compound	space group	case	theory	electron work function [eV]
Pd2GeSi	P21/m	(001) surface, 12.6 Å film	PBE	4.47